Computed values

crystal; case; functional; remark; mean energy of the Sb p level in the conduction band (above the valence band edge) [eV]; bottom of the Sb p level in the conduction band (above the valence band edge) [eV]; top of the Sb p level in the conduction band (above the valence band edge) [eV]; filling of the Sb p level in the conduction band [%]; share on Sb of the Sb p level in the conduction band [%]
InGaZnO4 (R3m) with Sb on 25% of the Ga sites (3.1×10²¹ cm⁻³); crystal with Ga and Zn in separate layers, periodic array of neutral dopants, at the undoped r2SCAN lattice, site symmetry m, no spin-orbit coupling; TASK on r²SCAN geometries; not checked against measurements; 4.18; 3.55; 4.96; 0.0; 39